First-principles data

- intermetallic AgLaPt [P4/nmm], cell parameters taken from MgLaPt: r2SCAN+SOC DOS near E_F (about ±0.2 eV) 0.456 states/eV per atom
- Ru5Al3 [P-6m2]: HSE06 hybrid DFT (remark: doubtful: it includes the strain energy of another functional's geometry) ΔH_f -0.07 eV per atom
- beryllium lead zinc sulfide BePbZn2S4 [I-42m], cell parameters taken from BeHgZn2S4: HSE06 hybrid DFT computed smallest valence-to-conduction band gap at the same k-point 2.384 eV
- WC-type molybdenum monocarbide, under biaxial strain of +3% in the (10-10) plane: r2SCAN meta-GGA atomic volume 10.8 Å³/atom
- KBaSF [P4/nmm]: DFT (PBEsol) ΔH_f -2.29 eV per atom
- Cd2SSe [I41/amd]: LAK atomic volume 22.9 Å³/atom
- Rb3Cr3TeS5 [Cm]: DFT (PBEsol) Hill shear modulus 29.77 GPa, Young's modulus (Voigt–Reuss–Hill average) 75.20 GPa, highest zone-center phonon frequency of the computed cell 311.0 cm^-1, maximum local spin moment 2.866 μB, alloy formation enthalpy from the R3m parent compounds RbCrS2 and RbCrTe2 36.42 meV atom⁻¹, isotropic Poisson ratio (VRH) 0.263
- iodyl fluoride [Cc], under biaxial strain of +2% in the (010) plane: rVV10 atomic volume 16.3 Å³/atom
- SiSn [Pmma]: WC atomic volume 27.2 Å³/atom
- scandium yttrium gallium nitride Sc3Y2GaN6 [P-6m2]: PET-MAD-S 1.6+D3(BJ) (machine-learned potential) (remark: without LO-TO splitting) ω_max(Γ) 761 cm^-1
- Nb2IrPt5 [I4/mmm]: DFT (PBEsol) compression modulus 291 GPa
- zinc mercury titanium oxide ZnHgTi2O6 [R3], uniaxial [0001] strain of +2.4%, laterally clamped: HSEsol computed smallest valence-to-conduction band gap at the same k-point 3.849 eV
- thallium zirconium fluoride Tl2ZrF6 [P-3m1], at p = 7.5 GPa: DFT (PBEsol) atomic volume 14.6 Å³/atom
- BaSrPt2Ge6 [Amm2], -1.5% uniaxial strain along [001]: r2SCAN+SOC atomic volume 21.0 Å³/atom
- copper tin fluoride CuSnF6 [P-1], -4.5% [010] uniaxial strain: DFT (PBEsol) net magnetization 0.12 μB/atom
- barium silver titanium fluoride BaAg2TiF8 [P2/m], at p = 4 GPa: r2SCAN meta-GGA first-shell Ba bond distance (max.) 2.724 Å, volume strain ε_V -8.808 %
- osmium aluminum chloride OsAlCl6 [R-3m]: AM05 (remark: not the ground state; doubtful: it includes the strain energy of another functional's geometry) ΔH_f -0.82 eV per atom
- intermetallic Co2CuAl [Fmmm]: WC DOS near E_F (about ±0.4 eV) 1.282 states/eV per atom, spin polarisation near the Fermi level -69.14 %, maximum local spin moment 1.081 μB
- CuInSiSe4 [I-4]: PET-MAD-S 1.6 (machine-learned potential) atomic volume 25.2 Å³/atom
- Lu2BiAsO8 [C2], +2.4% biaxial strain in the (001) plane: HSE12 (remark: doubtful: the cells may differ in a second way, such as a distortion that only some of them made, so their differences needn't come from the stated change) computed E_g 3.52 eV
- BaMgNa2V2O8 [P-3]: HSE06 hybrid DFT computed E_g 5.69 eV
- platinum nickel silicide PtNi2Si3 [P4/mmm]: r2SCAN+rVV10 ΔH_f -0.20 eV per atom
- Si2GeSn [Fmm2], +0.5% [001] uniaxial strain: r2SCAN meta-GGA first-shell Ge bond distance (max.) 2.595 Å, average transverse strain -0.140 %
- Mo2IrNi [P4/mmm]: DFT (PBEsol) ρ_0λ averaged over transport directions 8.582 10⁻¹⁶ Ω m², in-plane ρλ product 7.629 10⁻¹⁶ Ω m², ρ × λ parallel to the c axis 11.44 10⁻¹⁶ Ω m², isotropic Poisson ratio (VRH) 0.293, longitudinal sound velocity v_l (polycrystalline) 6.044 km/s, polycrystalline shear wave velocity 3.268 km/s
- zirconium molybdenum silicide ZrMoSi6 [P4/mmm]: BEEF-vdW net magnetization 0.05 μB/atom
- sodium hydrogen selenide [Ama2]: PET-MAD-S 1.6 (machine-learned potential) Hill shear modulus 3.19 GPa, Young's modulus (Voigt–Reuss–Hill average) 8.86 GPa, isotropic Poisson ratio (VRH) 0.390, longitudinal sound velocity v_l (polycrystalline) 2.773 km/s, polycrystalline shear wave velocity 1.179 km/s, elastic-constant Debye temperature T_D 136.0 K
- intermetallic ScPtPdIn [F-43m]: r2SCAN meta-GGA lowest zone-centre optic mode frequency (negative when imaginary) 81.03 cm^-1
- strontium barium sulfide Sr4BaS5 [I4/mmm]: DFT (PBEsol) ΔH_f -2.18 eV per atom
- w-boron nitride: HSE06 hybrid DFT computed E_g 6.52 eV; vs measured: BN (phase not stated): band gap 6.4 eV (300 K, indirect)
- rubidium magnesium silver telluride RbMgAgTe2 [I-4m2], -1% [001] uniaxial strain: DFT (PBEsol) lowest zone-centre optic mode frequency (negative when imaginary) 47.28 cm^-1, mean clamped-ion dielectric constant 6.387, long-wavelength index of refraction (isotropic average) 2.527
- PtV2S4Se2 [C2/m]: HSE06+D3(BJ) atomic volume 16.9 Å³/atom
- potassium titanium hydride K2TiH5 [P4/mmm], cell parameters taken from K2CrH5: mBEEF DOS near E_F (about ±0.4 eV) 0.364 states/eV per atom